crystal & space group & theory & G [GPa] & modulus of elasticity in tension [GPa] & Poisson ratio & theoretical density [g/cc] & bulk modulus of elasticity [GPa] & Ranganathan–Ostoja-Starzewski anisotropy index & experiment \\
\hline
CuAlP2S6 & R3 & r2SCAN+rVV10 & 23.0 & 57.2 & 0.25 & 2.90 & 27.7 & 7.0 & - \\
beta-Cu2HgI4 & I-42m & r2SCAN+rVV10 & 9.7 & 25.7 & 0.33 & 6.18 & 24.2 & 1.1 & density = 6.009 g/cm³ \\
CuPdAsS2 & Cmc21 & r²SCAN & 39.8 & 106 & 0.33 & 5.82 & 103 & 0.46 & - \\
B4HoMo & #55 & r²SCAN & 202 & 467 & 0.15 & 8.04 & 225 & 0.05 & - \\
Ba3InO9Te2 & #164 & r²SCAN & 69.8 & 179 & 0.28 & 6.72 & 135 & 0.01 & - \\
C4H6CdClN3O3S & #2 & r2SCAN+rVV10 & 14.2 & 36.6 & 0.29 & 2.69 & 26.8 & 1.8 & - \\
As4Ni2Rh2Zr3 & #6 & r²SCAN & 57.1 & 152 & 0.33 & 8.04 & 151 & 0.42 & - \\
AuInPt2 & #139 & r²SCAN & 46.6 & 129 & 0.39 & 17.3 & 188 & 0.51 & - \\
SrSe2 & Pnma & r2SCAN+rVV10 & 33.3 & 82.3 & 0.24 & 5.23 & 52.1 & 0.21 & - \\
Mn3O10Si3 & #15 & r2SCAN+U & 54.7 & 134 & 0.22 & 3.61 & 67.6 & 1.2 & - \\
In2SeTe3Zn & #1 & r2SCAN+rVV10 & 17.9 & 45.3 & 0.27 & 5.65 & 32.4 & 1.1 & - \\
AlO8W3 & #2 & r2SCAN+U & 105 & 273 & 0.30 & 9.15 & 219 & 0.70 & - \\
Mg3TiZr12 & #123 & r²SCAN & 41.0 & 106 & 0.29 & 5.64 & 83.7 & 0.51 & - \\
La3Al2Si2 & Immm & r²SCAN & 47.0 & 115 & 0.22 & 4.84 & 67.5 & 0.34 & - \\
La4RuSSe2 & #10 & r2SCAN+rVV10 & 33.7 & 86.9 & 0.29 & 6.41 & 68.7 & 0.52 & - \\
RhSn8Sr2 & #123 & r²SCAN & 30.5 & 77.5 & 0.27 & 7.05 & 56.3 & 0.06 & - \\